First-principles data

Q: What does r²SCAN+rVV10 give for Ti on W's site in free-standing monolayer WS2 (2H) under 2% biaxial compression (remark: depends on the cell's size; such values missed their lab check)?
A: The transition level above valence band (+1/0) is -0.19 eV, the transition level below conduction band (+1/0) is 2.30 eV and the transition level relative to the vacuum level (+1/0) is -6.06 eV.

Q: What does GGA-PBEsol give for tin substituted for nickel at the (011) twin boundary in MnP-structured NiSi (one solute atom per 0.66 nm²) (remark: not checked against measurements)?
A: The Rice-Wang change in the work of separation per solute atom (negative if embrittling) (solute left where the cleavage finds it) is -2.85 eV.

Task: estimate the LAK on r²SCAN geometries result for an O atom (bonded to 3 Ga; to 3 Ga and 1 Zn without the defect; 3.69 Å from the defect) at interstitial H (charge -1; as H on metal; nearest metals Ga at 1.9 Å, In at 1.9 Å, Ga at 3.0 Å, Ga at 3.2 Å and Ga at 3.3 Å) in amorphous In-Ga-Zn-O (In:Ga:Zn = 2:3:1) (remark: such values missed their lab check; a learned potential made the glass; usually not the lowest form at this charge).
Answer: quadrupole coupling C_Q of ¹⁷O 4.27 MHz

Task: estimate the LAK with a full core hole on r²SCAN geometries result for a hydroxyl's O at interstitial H (charge +1) in amorphous In-Zn oxide (In:Zn = 5:1) (remark: such values missed their lab check; a learned potential made the glass; some sites include a lasting rearrangement of the glass).
Answer: onset of the O K-edge absorption (where the cross-section reaches 0.25 Mb, with 1 eV broadening, calibrated to ZnO's measured peak, mean over 28 sites) 533.22 eV, onset of the O K-edge absorption (where the cross-section reaches 0.25 Mb, with 1 eV broadening, calibrated to ZnO's measured peak, lowest of 28 sites) 532.78 eV, onset of the O K-edge absorption (where the cross-section reaches 0.25 Mb, with 1 eV broadening, calibrated to ZnO's measured peak, highest of 28 sites) 533.85 eV, scatter (1σ) of the onset of the O K-edge absorption (over 28 sites) 0.28 eV, onset of the O K-edge absorption (where the cross-section reaches 0.25 Mb, with 1 eV broadening, calibrated to ZnO's measured peak, mean over the 6 sites where it's bonded to 2 In and 1 Zn) 533.29 eV and onset of the O K-edge absorption (where the cross-section reaches 0.25 Mb, with 1 eV broadening, calibrated to ZnO's measured peak, mean over the 17 sites where it's bonded to 3 In) 533.24 eV